When Re substituting for Ta in A15 Ta3Au in Pm-3n (1 in 24) is calculated with r2SCAN meta-GGA, the DOS near EF (about ±0.4 eV) is 1.016 states/eV per atom.

When the tetragonal LaAg2Si2 (100) surface in I4/mmm (6.4 Å film) is calculated with r2SCAN+D3(BJ)+SOC (remark: doubtful), the DOS near EF (about ±0.2 eV) is 0.441 states/eV per atom.

We ran r2SCAN+rVV10 on monoclinic CaLaCuTe3 in P2_1/m (remark: doubtful) and found that its harmonic mean of the directional hole effective masses is 0.638 mₑ.

We ran r2SCAN meta-GGA on monoclinic WO3 in P2_1/c and found that its enthalpy of formation is -2.31 eV atom⁻¹. When it is measured, the formation enthalpy is -842.7 kJ/mol (monoclinic, 298 K).

We ran vdW-DF-cx on tin incorporated on the hafnium sublattice (site 3 of 5) in monoclinic Hf4InN in P2/m (12.5% Sn) (remark: doubtful: the average over energy may be far from the value at the Fermi level itself, and can even change the other way) and found that its DOS near EF (about ±0.4 eV) is 0.558 states/eV per atom.

When the tetragonal SnGe4Si (100) surface in I-4m2 (8.2 Å film, hydrogen-capped) is calculated with LAK (remark: doubtful: it includes the strain energy of another functional's geometry), the γ (relative to bulk and molecular H2) is 0.221 J m⁻².

We ran GGA-PBEsol on phosphorus incorporated on the arsenic sublattice (site 3 of 6) in monoclinic ordered In0.5Ga1.5BAs3 in Pm (1 in 12) and found that its DOS near EF (about ±0.4 eV) is 0.050 states/eV per atom.

We ran r2SCAN meta-GGA on iron incorporated on the cobalt sublattice in hexagonal WMoIr3Co3 in P-6m2 (1 in 9) and found that its DOS near EF (about ±0.4 eV) is 0.650 states/eV per atom, its spin polarization near EF is -16.08 %, its net magnetic moment of the simulation cell (spin only) is 11.22 μB and its highest spin moment of any atom is 2.416 μB.

We ran HSE06 hybrid DFT on tetragonal NbMo in P4/nmm (remark: doubtful: it includes the strain energy of another functional's geometry) and found that its enthalpy of formation is -0.09 eV atom⁻¹.

We ran GGA-PBEsol on monoclinic CaMgNbN3 in C2 and found that its enthalpy of formation is -1.18 eV atom⁻¹.

We ran GGA-PBEsol on trigonal Nb2Ru in P-3m1 and found that its stiffness matrix element C33 is 342.8 GPa, its stiffness matrix element C44 is 119.1 GPa, its Poisson's ratio (Hill) is 0.319, its polycrystalline P-wave velocity is 6.070 km s⁻¹, its transverse sound velocity vt of the polycrystalline aggregate is 3.132 km s⁻¹ and its θD^el is 414.3 K.

When monoclinic LaYFe2CGe2 in Cm is calculated with PET-OMat-S (machine-learned potential), the lowest optical phonon frequency at Γ (imaginary shown as negative) is 100.5 1/cm.

When YIr3B2 in P6/mmm is calculated with r2SCAN meta-GGA, the DOS near EF (about ±0.4 eV) is 0.306 states/eV per atom.

We ran HSE06 hybrid DFT on a film, in (101) orientation, of SrRuGa (about 8 Å thick (on the ordered crystal's own axes), with Sn for the outermost Ga) and found that its calculated Eg is 0.00 eV.

When the tetragonal VPt4 (100) surface in I4/m (9.2 Å film) is calculated with HSE06 hybrid DFT (remark: doubtful: it includes the strain energy of another functional's geometry), the E_surf is 2.34 J m⁻².

When the (100) surface of Y2Zn2Al in P4/mbm (6.9 Å film) is calculated with HSE06 hybrid DFT, the work function φ is 2.89 eV.

We ran r2SCAN meta-GGA on the cubic Sc6In2O (111) surface in Fm-3m (5.1 Å film) and found that its E_surf is 1.30 J m⁻².

We ran GGA-PBEsol on Mn10FeCoNi8 in I4/m and found that its enthalpy of formation is 0.06 eV atom⁻¹.

We ran HSE06 hybrid DFT on the hexagonal VW2CN2 (11-20) surface in P-6m2 (8.5 Å film) and found that its DOS near EF (about ±0.2 eV) is 0.338 states/eV per atom.

We ran BEEF-vdW on a neutral Cr-on-Al antisite in Cr6AlP in Pm-3 (32-atom cell, from the pure elements) and found that its defect formation enthalpy ΔHf is 1.25 eV.

We ran r2SCAN meta-GGA on the orthorhombic Hf2TiMoN2 (010) surface in Amm2 (3.7 Å film) and found that its average nearest-neighbor distance is 2.104 angstrom, its slab thickness between the outermost nuclei is 2.903 angstrom and its minimum interatomic distance is 2.060 angstrom.

We ran HSE06 hybrid DFT on the (100) surface of LiSrBi in Pnma (8.1 Å film) (remark: doubtful: the cells may differ in a second way, such as a distortion that only some of them made, so their differences needn't come from the stated change) and found that its E_surf is 0.74 J m⁻².

We ran GGA-PBEsol on tetragonal Fe4Pt2Pd in I4mm and found that its average volume per atom is 12.9 Å3/atom.

We ran PET-MAD-S 1.6 (machine-learned potential) on a neutral silver vacancy defect (site 1 of 3) in tetragonal MgY4Ag5 in P4/mmm (40-atom cell, from the pure elements) and found that its defect formation enthalpy ΔHf is 1.36 eV.